First-principles data

compound, system, theory, remark, initial-state In 1s core-level shift (CLS) from the mean In binding energy in the defect-free film [eV], "ΔEB(In 1s, initial state) with respect to the same site in the defect-free cell [eV]"
"a-InGaZnO4 (low density, 5.53 g/cc)", "In atom (bonded to 4 O and 1 H; to 5 O without the defect; 1.92 Å from the defect) at an O vacancy holding one H (charge -1; as H on metal; the missing O was bonded to 3 In and 1 Ga; nearest metals Zn at 1.4 Å, In at 1.8 Å, In at 2.3 Å, Ga at 3.0 Å and Ga at 3.5 Å)", DFT (r2SCAN), "not checked against measurements; a learned potential made the glass; metals trap two of the electrons, and in HSE06 such forms are almost never as stable as charge +1; includes a lasting rearrangement of the glass; without the cell's charged background, about 0.2 eV higher per unit of positive charge; with the core hole its sign may differ", 0.30, 0.55